Cu2Hg2In2TeS5 in P1; HSEsol (remark: doubtful: it includes the strain energy of another functional's geometry); ΔE_mix vs. Cm CuHgInTe₃ and Cm CuHgInS₃: 19.12 meV/atom